Calculated properties

Formula  measured  Method  Result
junction between Si and Ge<sub>0.875</sub>Sn<sub>0.125</sub> on a (001) Si<sub>0.59</sub>Ge<sub>0.41</sub> substrate  -  HSE06 + SOC  electron barrier from the first layer into the second 0.504 eV; hole barrier from the first layer into the second -1.09 eV; calculated first layer's gap 0.854 eV
Zn0.625Cd0.375Se/Cd0.4375Mg0.5625S0.875Se0.125 on Zn0.75Cd0.25Se(001)  -  HSE06 + SOC  electron barrier from the first layer into the second 0.283 eV; hole barrier from the first layer into the second 0.964 eV; calculated first layer's gap 1.84 eV; calculated second layer's gap 3.09 eV
junction between In<sub>0.3125</sub>Ga<sub>0.6875</sub>As<sub>0.1875</sub>Sb<sub>0.8125</sub> and In<sub>0.5</sub>Al<sub>0.5</sub>As<sub>0.625</sub>Sb<sub>0.375</sub> on a (001) GaSb substrate  -  HSE06 + SOC  electron barrier from the first layer into the second 0.175 eV; hole barrier from the first layer into the second 0.487 eV; calculated first layer's gap 0.292 eV; calculated second layer's gap 0.954 eV
junction between Ge and Si on a (110) Si<sub>0.03125</sub>Ge<sub>0.96875</sub> substrate  the interface of Ge with Si: valence band offset 0.78 eV (Ge's edge is the higher, unstrained, derived from SiGe alloys assuming core levels as reference, spatially resolved EELS); the interface of Si with Ge: conduction band offset 0.23 eV (in size, 298 K, n-Ge on p-Si heterojunction, capacitance-voltage)  HSE06 + SOC  electron barrier from the first layer into the second -0.442 eV; hole barrier from the first layer into the second 0.588 eV; calculated first layer's gap 0.710 eV; calculated second layer's gap 0.856 eV
junction between β-Al<sub>0.25</sub>Ga<sub>1.75</sub>O<sub>3</sub> and β-AlIn<sub>0.5</sub>Ga<sub>0.5</sub>O<sub>3</sub> on a (001) β-Al<sub>0.25</sub>Ga<sub>1.75</sub>O<sub>3</sub> substrate  -  a dielectric-dependent hybrid + SOC  electron barrier from the first layer into the second -0.0559 eV; calculated first layer's gap 5.30 eV; calculated second layer's gap 5.15 eV
InAs0.9375Sb0.0625/AlAs0.125Sb0.875 on InAs(001)  -  HSE06 + SOC  electron barrier from the first layer into the second 1.35 eV; hole barrier from the first layer into the second -0.0652 eV; calculated first layer's gap 0.212 eV; calculated second layer's gap 1.50 eV
junction between In<sub>0.4375</sub>Ga<sub>0.5625</sub>As and GaP<sub>0.6875</sub>Sb<sub>0.3125</sub> on a (001) GaAs substrate  -  HSE06 + SOC  electron barrier from the first layer into the second 0.676 eV; hole barrier from the first layer into the second -0.00477 eV; calculated first layer's gap 0.784 eV; calculated second layer's gap 1.46 eV
junction between In<sub>0.875</sub>Ga<sub>0.125</sub>As and In<sub>0.6875</sub>Al<sub>0.3125</sub>P on a (001) In<sub>0.625</sub>Al<sub>0.375</sub>As substrate  -  HSE06 + SOC  electron barrier from the first layer into the second 0.876 eV; hole barrier from the first layer into the second 0.502 eV; calculated first layer's gap 0.362 eV; calculated second layer's gap 1.74 eV